DFT results

| Crystal | System | Method | Remark | Harmonic wavenumber (intensity-weighted mean) [cm-1] |
|---|---|---|---|---|
| pristine Al(111) | band of the C-H stretch of CH3 bonded to N (mixed with the antisymmetric C-H stretch of CH3 bonded to N; the higher in wavenumber of 2 such; 2 modes per cell) at the reacting site after the step SiMe3(NMe2) → SiMe3* + NMe2*, 1.1 nm² cell | GGA-PBEsol | such values missed their lab check in r2SCAN+rVV10; the product may have lower forms | 2887 |